{"compound": "Ag₂ZrTe₃", "space_group": "C2/m", "method": "r2SCAN + SOC", "remark": "The undoped crystal's own electrons and holes change the coefficient by 10 μV/K or more up to 10¹⁹ per cm³ at 600 K and up to 10²⁰ at 900 K, and the second set's often at heavier doping and lower temperature too. Those values hang on the gap, and on giving electrons and holes the same relaxation time. r2SCAN usually makes a gap too narrow. HSE06 gives these bands a gap of 0.77 eV", "intrinsic electrical conductivity divided by the relaxation time at 300 K [×10¹⁸ per Ω m s]": 0.00029, "intrinsic electrical conductivity divided by the relaxation time at 600 K [×10¹⁸ per Ω m s]": 0.079, "intrinsic electrical conductivity divided by the relaxation time at 900 K [×10¹⁸ per Ω m s]": 0.61}
{"compound": "Pd₅InP", "space_group": "P4/mmm", "method": "r2SCAN + SOC", "remark": "The undoped crystal's own electrons and holes change the coefficient by 10 μV/K or more up to 10²¹ per cm³ at 300 K, up to 10²¹ at 600 K and up to 10²¹ at 900 K, and the second set's often at heavier doping and lower temperature too. Those values, of which some even have their sign reversed, hang on the overlap, and on giving electrons and holes the same relaxation time. r2SCAN can close a real gap", "intrinsic electrical conductivity divided by the relaxation time at 300 K [×10¹⁸ per Ω m s]": 230, "intrinsic electrical conductivity divided by the relaxation time at 600 K [×10¹⁸ per Ω m s]": 230, "intrinsic electrical conductivity divided by the relaxation time at 900 K [×10¹⁸ per Ω m s]": 240}
{"compound": "La₂BiCuS₅", "space_group": "Pnma", "method": "HSE06 + SOC", "undoped conductivity σ along lattice vector a divided by scattering time τ at 900 K [×10¹⁸ per Ω m s]": 0.00042, "σ_b/τ (undoped, 900 K) [×10¹⁸ per Ω m s]": 0.00061, "intrinsic c-axis conductivity normalised by the relaxation time τ at 900 K [×10¹⁸ per Ω m s]": 0.00019}
{"compound": "Sr₂Sb₂O₂Se₃", "space_group": "C2/m", "method": "HSE06 + SOC", "intrinsic electrical conductivity divided by the relaxation time at 600 K [×10¹⁸ per Ω m s]": 0.00012, "intrinsic electrical conductivity divided by the relaxation time at 900 K [×10¹⁸ per Ω m s]": 0.0087}
{"compound": "Ca₂ZnSb₂", "space_group": "Cmc2₁", "method": "r2SCAN + SOC", "remark": "The undoped crystal's own electrons and holes change the coefficient by 10 μV/K or more up to 10¹⁸ per cm³ at 600 K and up to 10¹⁹ at 900 K, and the second set's often at heavier doping and lower temperature too. Those values, of which some even have their sign reversed, hang on the gap, and on giving electrons and holes the same relaxation time. r2SCAN usually makes a gap too narrow. HSE06 gives these bands a gap of 0.49 eV", "intrinsic c-axis conductivity normalised by the relaxation time τ at 300 K [×10¹⁸ per Ω m s]": 0.0022, "intrinsic c-axis conductivity normalised by the relaxation time τ at 600 K [×10¹⁸ per Ω m s]": 0.12, "intrinsic c-axis conductivity normalised by the relaxation time τ at 900 K [×10¹⁸ per Ω m s]": 0.56}
{"compound": "ScAlSe3", "space_group": "Ama2", "method": "r2SCAN + SOC", "intrinsic electrical conductivity divided by the relaxation time at 900 K [×10¹⁸ per Ω m s]": 0.00015}
{"compound": "Ba3Te2Se", "space_group": "Immm", "method": "r2SCAN + SOC", "intrinsic electrical conductivity divided by the relaxation time at 900 K [×10¹⁸ per Ω m s]": 0.00014}
{"compound": "Sn2O(CN2)", "space_group": "Pccn", "method": "r2SCAN + SOC", "undoped conductivity σ along lattice vector a divided by scattering time τ at 900 K [×10¹⁸ per Ω m s]": 0.00033, "σ_b/τ (undoped, 900 K) [×10¹⁸ per Ω m s]": 0.00045, "intrinsic c-axis conductivity normalised by the relaxation time τ at 900 K [×10¹⁸ per Ω m s]": 0.00018}
{"compound": "MgSb4Se7", "space_group": "C2/m", "method": "HSE06 + SOC", "undoped conductivity-to-relaxation-time ratio in the third most conductive principal direction at 300 K [×10¹⁸ per Ω m s]": 4.2e-06, "undoped conductivity-to-relaxation-time ratio in the third most conductive principal direction at 600 K [×10¹⁸ per Ω m s]": 0.0038, "undoped conductivity-to-relaxation-time ratio in the third most conductive principal direction at 900 K [×10¹⁸ per Ω m s]": 0.046}
{"compound": "AsSe2", "space_group": "C2/m", "method": "HSE06 + SOC", "intrinsic electrical conductivity divided by the relaxation time at 600 K [×10¹⁸ per Ω m s]": 0.00050, "intrinsic electrical conductivity divided by the relaxation time at 900 K [×10¹⁸ per Ω m s]": 0.027}
{"compound": "CaBi₄S₇", "space_group": "Cm", "method": "r2SCAN + SOC", "remark": "The undoped crystal's own electrons and holes change the coefficient by 10 μV/K or more up to 10¹⁹ per cm³ at 900 K, and the second set's often at heavier doping and lower temperature too. Those values, of which some even have their sign reversed, hang on the gap, and on giving electrons and holes the same relaxation time. r2SCAN usually makes a gap too narrow. HSE06 gives these bands a gap of 1.00 eV", "relaxation-time-normalized electrical conductivity of the undoped crystal along its most conductive axis at 600 K [×10¹⁸ per Ω m s]": 0.0054, "relaxation-time-normalized electrical conductivity of the undoped crystal along its most conductive axis at 900 K [×10¹⁸ per Ω m s]": 0.12, "electrical conductivity divided by relaxation time (undoped, second-best conducting axis, 600 K) [×10¹⁸ per Ω m s]": 0.0041, "electrical conductivity divided by relaxation time (undoped, second-best conducting axis, 900 K) [×10¹⁸ per Ω m s]": 0.081, "undoped conductivity-to-relaxation-time ratio in the third most conductive principal direction at 600 K [×10¹⁸ per Ω m s]": 0.00079, "undoped conductivity-to-relaxation-time ratio in the third most conductive principal direction at 900 K [×10¹⁸ per Ω m s]": 0.012}
{"compound": "AgIn₂AsS₂", "space_group": "I4̄m2", "method": "r2SCAN + SOC", "remark": "The undoped crystal's own electrons and holes change the coefficient by 10 μV/K or more up to 10¹⁹ per cm³ at 600 K and up to 10²⁰ at 900 K, and the second set's often at heavier doping and lower temperature too. Those values, of which some even have their sign reversed, hang on the gap, and on giving electrons and holes the same relaxation time. r2SCAN usually makes a gap too narrow. HSE06 gives these bands a gap of 0.77 eV", "undoped conductivity σ along lattice vector a divided by scattering time τ at 300 K [×10¹⁸ per Ω m s]": 0.0096, "undoped conductivity σ along lattice vector a divided by scattering time τ at 600 K [×10¹⁸ per Ω m s]": 0.32, "undoped conductivity σ along lattice vector a divided by scattering time τ at 900 K [×10¹⁸ per Ω m s]": 1.2, "intrinsic c-axis conductivity normalised by the relaxation time τ at 300 K [×10¹⁸ per Ω m s]": 0.0064, "intrinsic c-axis conductivity normalised by the relaxation time τ at 600 K [×10¹⁸ per Ω m s]": 0.23, "intrinsic c-axis conductivity normalised by the relaxation time τ at 900 K [×10¹⁸ per Ω m s]": 0.91}